DFT results

Calculations on TaW₂Ti₄Cu₂ in C2/m, monoclinic with MACE-MPA-0 (machine-learned potential) yield a lowest optical phonon at the zone centre (negative if imaginary) of 81.17 cm⁻¹.

With PET-OMat-S (machine-learned potential), we obtain for Al₃RhCo₄Ir₄ in P2/m, monoclinic a lowest optical phonon at the zone centre (negative if imaginary) of 39.33 cm⁻¹.

With EAM (force field), we obtain for CoPt₂Cu₅ in I4/mmm, tetragonal a lowest optical phonon at the zone centre (negative if imaginary) of 88.69 cm⁻¹.

With GGA-PBEsol, we obtain for MoCu₃S₄ in P4̄3m, cubic a lowest optical phonon at the zone centre (negative if imaginary) of 79.78 cm⁻¹.

Calculations on KNaNb₂Se₆ in Cmm2, orthorhombic with GGA-PBEsol yield a lowest optical phonon at the zone centre (negative if imaginary) of 44.14 cm⁻¹.

Calculations on RhAg6 in I4/mmm with GGA-PBEsol yield a lowest optical phonon at the zone centre (negative if imaginary) of 49.44 cm⁻¹.

With GGA-PBEsol, we obtain for NiAu₂Sn₄ in R3̄m, rhombohedral a lowest optical phonon at the zone centre (negative if imaginary) of 37.75 cm⁻¹.

Calculations on Cu7Pb in I4/mmm with HSE (remark: doubtful: it relaxed to a cell whose proportions differ from the given one's by over 8%) yield a lowest optical phonon at the zone centre (negative if imaginary) of 59.90 cm⁻¹.

With PET-OMAD-S (machine-learned potential), we obtain for NbRu₄Al₃ in P4/mmm, tetragonal a lowest optical phonon at the zone centre (negative if imaginary) of 144.8 cm⁻¹.

Calculations on HfTa in Pm3̄m, cubic ((001) plane strained biaxially by -2.25%, remaining dimensions unchanged) with HSEsol yield a lowest optical phonon at the zone centre (negative if imaginary) of 149.0 cm⁻¹.

Calculations on La₂Mg₆SiGe in Amm2, orthorhombic with PET-OMat-S (machine-learned potential) yield a lowest optical phonon at the zone centre (negative if imaginary) of 50.15 cm⁻¹.

With GGA-PBEsol, we obtain for MgPdPtGe₂ in I4̄m2, tetragonal a lowest optical phonon at the zone centre (negative if imaginary) of 23.85 cm⁻¹.